DFT results

Q: What does DFT (PBEsol) give for rhombohedral ordered MgGa1.5Al0.5O4 [R3m] ((0001)-plane biaxial strain: -0.75%)?
A: The strain energy Es is 1.370 meV per atom and the average in-plane stress (tensile positive) is -2.922 GPa.

Task: estimate the DFT (r2SCAN) result for orthorhombic Ni5Al3 [Cmmm] ((100)-plane biaxial strain: +2%) (remark: without LO-TO splitting).
Answer: highest optical phonon frequency at Γ 404 cm⁻¹

Q: What does DFT (r2SCAN) give for trigonal NiAuPb2 [P-3m1] ((10-10)-plane biaxial strain: -1.2%)?
A: The lowest Γ-point phonon frequency excluding acoustic modes (imaginary reported as negative) is 76.33 cm⁻¹.

Task: estimate the DFT (r2SCAN) result for RbLiCdO2 [P3m1].
Answer: cell volume per atom 16 Å³ per atom

Task: estimate the DFT-LDA result for Ta3Cr5 [P4/mmm].
Answer: DOS near EF (about ±0.2 eV) 0.624 states/eV per atom

Task: estimate the DFT-LDA result for beta-SrCN2 [R-3m].
Answer: calculated band-gap energy 2.9 eV

Q: What does DFT (r2SCAN) give for orthorhombic ordered Ti2Mg0.5Cd0.5 [Cmmm]?
A: The cell volume per atom is 18 Å³ per atom.

Task: estimate the optPBE-vdW result for trigonal CaInAlCl6 [P312].
Answer: E_f -1.9 eV/atom